First-principles data

KScHf2O6 (Amm2), on the lattice of KScTi2O6
functional: r²SCAN0
computed bandgap energy: 6.48 eV

monoclinic TiVO4 (No. 14), (001)-plane biaxial strain: -0.5%
functional: r²SCAN
lattice parameter a: 5.389 Å
lattice constant b: 4.512 Å
unit-cell parameter c: 5.429 Å
ρ: 4.476 g/cm^3
mean distance to the closest neighbouring atom: 1.912 Å
min. O–1NN distance: 1.890 Å

orthorhombic Ga3AlAs3Sb (No. 38)
functional: PET-OMAD-S+D3(BJ) (machine-learned potential)
B_0: 65 GPa

tetragonal Be3HgO4 (No. 121)
functional: r²SCAN+rVV10
E_form: -2.08 eV/atom

cubic TiW (No. 221), (001)-plane biaxial strain: -0.5%
functional: PET-OMAD-S (machine-learned potential)
cell volume per atom: 15.5 A^3/atom

tetragonal Mg2Cu5 (No. 139), (001)-plane biaxial strain: -1.5%
functional: GGA-PBE
remark: doubtful
total energy per atom referenced to zero strain: 1.781 meV per atom

GeSe, 2D form
functional: GGA-PBE
in-plane ⟨Y_2D⟩: 30.17 N/m

monoclinic Ag8Cu3Cr2O10 (No. 8)
functional: r²SCAN
largest single-site spin moment (m_max): 3.290 μB

monoclinic PtPdNi2Si4 (No. 6), (100)-plane biaxial strain: -1.2%
functional: GGA-PBEsol
D(E) averaged from about 0.4 eV below to about 0.4 eV above E_F: 0.270 states/eV per atom
total energy per atom referenced to zero strain: 3.816 meV per atom
direction-averaged in-plane stress σ_ip (positive for tension): -3.652 GPa

TlCrS2 (R-3m)
functional: GGA-PBEsol
remark: not the ground state
ρ: 6.347 g/cm^3
mean distance to the closest neighbouring atom: 2.500 Å
lattice parameter a: 3.360 Å
unit-cell parameter c: 25.73 Å
average distance from the Tl site to its 2 nearest neighbors: 2.981 Å

orthorhombic Ba2SrTi3O9 (No. 38), ε_[100] = -0.75%, uniaxial
functional: rSCAN
computed smallest direct gap: 2.788 eV

cubic Nb6AlAs (No. 200)
functional: LDA
computed bandgap energy: 0.00 eV